## ordered WGe0.5Si0.5O4 (P-4m2, no. 115)
DFT-PBEsol results
density: 3.285 g/cm³
mean distance to the nearest neighbour: 1.747 Å
lattice constant a: 6.180 Å
lattice constant c: 7.892 Å
mean distance from the W site to its 4 nearest neighbours: 1.834 Å

## VWO5 (I4mm, no. 107)
DFT (r2SCAN) results
density: 4.545 g/cm³
mean distance to the nearest neighbour: 1.815 Å
lattice constant a: 5.079 Å
lattice constant c: 8.917 Å
mean distance from the V site to its 5 nearest neighbours: 1.821 Å

## Rh2NiSn (Fm-3m)
DFT-PBEsol results
density: 11.11 g/cm³
mean distance to the nearest neighbour: 2.650 Å
lattice constant a: 6.119 Å
mean distance from the Ni site to its 8 nearest neighbours: 2.650 Å
experiment: a = 6.136 Å (L2_1 Heusler, 293 K)

## cubic perovskite AlLaO3, ε_[110] = +2%, uniaxial
DFT (r2SCAN) results
density: 6.464 g/cm³
mean distance to the nearest neighbour: 2.052 Å
shortest distance from La to its first shell of neighbours: 2.674 Å
longest distance from La to its first shell of neighbours: 2.731 Å
mean transverse strain: -0.408 %
experiment: unstrained AlLaO3 (pseudocubic perovskite, R-3c): density 6.51 g/cm³ (single crystal, 298 K)

## YScTa2O8 (Cm, no. 8)
DFT-PBEsol results
density: 6.689 g/cm³
mean distance to the nearest neighbour: 1.966 Å
lattice constant a: 15.34 Å
lattice constant b: 3.797 Å
lattice constant c: 5.322 Å
β of the conventional cell: 92.23 °

## NbCoPb (F-43m, no. 216), +1.5% isotropic strain within the (110) plane
DFT-PBEsol results
density: 11.00 g/cm³
mean distance to the nearest neighbour: 2.576 Å
shortest distance from Nb to its first shell of neighbours: 2.566 Å
longest distance from Nb to its first shell of neighbours: 2.638 Å
strain normal to the (110) plane: -1.439 %

## K2NiF4-type Ba2SnO4
DFT-PBE results
density: 6.395 g/cm³
mean distance to the nearest neighbour: 2.256 Å
lattice constant a: 4.210 Å
lattice constant c: 13.40 Å
mean distance from the Sn site to its 6 nearest neighbours: 2.098 Å
experiment: a = 4.14, c = 13.295 Å (K2MgF4 type); Ba2SnO4 (I4/mmm): density 6.4 g/cm³ (nanostructure, experimental, nanocrystalline powder, hydrostatic in toluene)

## ordered MgS0.5Te0.5 (R3m, no. 160)
DFT-PBEsol results
density: 3.140 g/cm³
mean distance to the nearest neighbour: 2.535 Å
lattice constant a: 4.256 Å
lattice constant c: 21.07 Å
mean distance from the Mg site to its 4 nearest neighbours: 2.623 Å

## ordered PtGe0.5Si0.5 (P2_1/m, no. 11)
DFT-PBEsol results
density: 13.10 g/cm³
mean distance to the nearest neighbour: 2.440 Å
lattice constant a: 5.652 Å
lattice constant b: 3.654 Å
lattice constant c: 6.024 Å
β of the conventional cell: 90.30 °

## InBN2 (P-6m2, no. 187)
r2SCAN+rVV10 results
density: 4.517 g/cm³
mean distance to the nearest neighbour: 1.872 Å
lattice constant a: 3.243 Å
mean distance from the In site to its 3 nearest neighbours: 1.872 Å

## MoC (P6_3/mmc, no. 194)
DFT-PBE results
density: 8.550 g/cm³
mean distance to the nearest neighbour: 2.205 Å
lattice constant a: 2.912 Å
lattice constant c: 5.710 Å
mean distance from the C site to its 6 nearest neighbours: 2.206 Å
experiment: MoC (hexagonal): density 8.8 g/cm³ (theoretical (fully dense), approximate)

## MnFeCo6 (P4/mmm, no. 123)
DFT-PBEsol results
density: 9.399 g/cm³
mean distance to the nearest neighbour: 2.422 Å
lattice constant a: 3.448 Å
lattice constant c: 6.900 Å
mean distance from the Co site to its 12 nearest neighbours: 2.439 Å

## ordered Cd0.5Mg0.5Se (P3m1, no. 156)
DFT-PBEsol results
density: 4.497 g/cm³
mean distance to the nearest neighbour: 2.592 Å
lattice constant a: 4.265 Å
lattice constant c: 6.906 Å
mean distance from the Mg site to its 4 nearest neighbours: 2.579 Å

## Co3Cu3Sb2 (P4mm, no. 99)
DFT-PBEsol results
density: 9.675 g/cm³
mean distance to the nearest neighbour: 2.598 Å
lattice constant a: 3.739 Å
lattice constant c: 7.502 Å
mean distance from the Cu site to its 12 nearest neighbours: 2.672 Å

## InAlO3 (C2/m, no. 12)
DFT-PBE results
density: 5.592 g/cm³
mean distance to the nearest neighbour: 1.945 Å
lattice constant a: 11.31 Å
lattice constant b: 3.092 Å
lattice constant c: 6.662 Å
β of the conventional cell: 104.7 °

## cubic ZnSe
DFT-PBE results
density: 5.088 g/cm³
mean distance to the nearest neighbour: 2.483 Å
lattice constant a: 5.733 Å
mean distance from the Zn site to its 4 nearest neighbours: 2.483 Å
experiment: density 5.262 g/cm³ (zincblende), a = 5.671 Å (cubic)

## NaCl-type InSe
PBE+D3(BJ) results
density: 6.461 g/cm³
mean distance to the nearest neighbour: 2.920 Å
lattice constant a: 5.841 Å
shortest distance from In to another atom: 2.920 Å
experiment: InSe (phase not stated): density 5.55 g/cm³

## CdO (P4_2/mnm, no. 136)
DFT (r2SCAN) results
density: 6.197 g/cm³
mean distance to the nearest neighbour: 2.173 Å
lattice constant a: 6.118 Å
lattice constant c: 3.678 Å
mean distance from the Cd site to its 4 nearest neighbours: 2.207 Å
experiment: CdO (rock-salt, Fm-3m): density 8.15 g/cm³

## LaYScAlO6 (I-4)
DFT-PBEsol results
density: 5.737 g/cm³
mean distance to the nearest neighbour: 2.006 Å
lattice constant a: 5.434 Å
lattice constant c: 7.759 Å
mean distance from the Y site to its 8 nearest neighbours: 2.516 Å

## ordered Cd0.5Hg0.5Se (P3m1, no. 156)
DFT-PBE results
density: 6.439 g/cm³
mean distance to the nearest neighbour: 2.698 Å
lattice constant a: 4.413 Å
lattice constant c: 7.202 Å
mean distance from the Se site to its 4 nearest neighbours: 2.702 Å

## wolframite-type ScTaO4 (P2/c, no. 13)
DFT (r2SCAN) results
density: 6.842 g/cm³
mean distance to the nearest neighbour: 1.957 Å
lattice constant a: 4.816 Å
lattice constant b: 5.703 Å
lattice constant c: 5.125 Å
β of the conventional cell: 91.43 °

## ordered Al0.25Ga0.75N (Pmm2, no. 25)
PBE+D3(BJ) results
density: 4.646 g/cm³
mean distance to the nearest neighbour: 1.839 Å
lattice constant a: 3.198 Å
lattice constant b: 5.898 Å
lattice constant c: 5.536 Å
mean distance from the Ga site to its 3 nearest neighbours: 1.854 Å

## Mn3PtNi8 (C2/m, no. 12)
DFT-PBEsol results
density: 10.21 g/cm³
mean distance to the nearest neighbour: 2.481 Å
lattice constant a: 8.718 Å
lattice constant b: 5.032 Å
lattice constant c: 6.152 Å
β of the conventional cell: 90.11 °

## CaCdAlSi2 (P3m1)
DFT-PBE results
density: 3.455 g/cm³
mean distance to the nearest neighbour: 2.686 Å
lattice constant a: 4.259 Å
lattice constant c: 7.211 Å
mean distance from the Ca site to its 6 nearest neighbours: 3.073 Å

## Ir7GeSi (P3m1, no. 156)
DFT-PBE results
density: 17.42 g/cm³
mean distance to the nearest neighbour: 2.457 Å
lattice constant a: 4.242 Å
lattice constant c: 8.845 Å
mean distance from the Ir site to its first shell of neighbours: 2.829 Å

## ordered Cd3Si0.5Ge0.5O (Imm2, no. 44)
DFT-PBE results
density: 6.798 g/cm³
mean distance to the nearest neighbour: 2.462 Å
lattice constant a: 6.230 Å
lattice constant b: 9.364 Å
lattice constant c: 6.760 Å
mean distance from the Cd site to its 2 nearest neighbours: 2.429 Å

## PtCoSi (F-43m, no. 216)
DFT-PBEsol results
density: 11.57 g/cm³
mean distance to the nearest neighbour: 2.360 Å
lattice constant a: 5.451 Å
mean distance from the Co site to its 4 nearest neighbours: 2.360 Å

## YScIn2N4 (Imma, no. 74), ordered Imma structure with 46% unlike-atom pairs
DFT-PBEsol results
density: 6.910 g/cm³
mean distance to the nearest neighbour: 2.304 Å
lattice constant a: 6.557 Å
lattice constant b: 6.611 Å
lattice constant c: 9.303 Å

## ordered Mg0.5Cd0.25Zn0.25S (Cm, no. 8)
DFT-PBE results
density: 3.193 g/cm³
mean distance to the nearest neighbour: 2.423 Å
lattice constant a: 14.83 Å
lattice constant b: 4.030 Å
lattice constant c: 6.975 Å
β of the conventional cell: 117.7 °

## wurtzite SiC, initialized in the wurtzite phase
DFT-PBE results
density: 3.174 g/cm³
mean distance to the nearest neighbour: 1.892 Å
lattice constant a: 3.091 Å
lattice constant c: 5.072 Å
shortest distance from Si to another atom: 1.892 Å
experiment: density 3.2 g/cm³ (2H wurtzite, single crystal, X-ray density, X-ray diffraction), a = 3.082, c = 5.039 Å (α, hexagonal)

## WNbCN (R3m, no. 160)
DFT-PBE results
density: 11.52 g/cm³
mean distance to the nearest neighbour: 2.159 Å
lattice constant a: 3.147 Å
lattice constant c: 15.27 Å
mean distance from the W site to its 6 nearest neighbours: 2.217 Å

## Hf8C3N3 (Cm), Cm order with 67% unlike pairs
DFT (r2SCAN) results
density: 13.10 g/cm³
mean distance to the nearest neighbour: 2.238 Å
lattice constant a: 10.30 Å
lattice constant b: 4.540 Å
lattice constant c: 9.093 Å
β of the conventional cell: 116.2 °